First-principles data

Crystal, Space group, Case, Theory, Calculated electronic band gap [eV]
InGa₃P₄, "P3m1, #156", (101̄0) in-plane biaxial strain of -2.4%, HSE, 1.4